Computed values

| compound | case | functional | remark | relative energy ΔE taking the bulk m-phase (P21/c) and isolated H2O at 0 K as zero [meV per cation] |
|---|---|---|---|---|
| vacuum-separated Hf0.5Zr0.5O2 (101) slab containing 2 cation planes and constructed from the tetragonal structure (space group P42/nmc) | indexed using lattice parameters 3.6, 3.6 and 5.2 Å, alternating planes of hafnium and zirconium, uptake of 4 H2O per 45 Å² cell on each face | one-shot HSE06 on r2SCAN+rVV10 orbitals and geometries | not checked against measurements; it may have no barrier to the lower form; only metastable | -23.9 |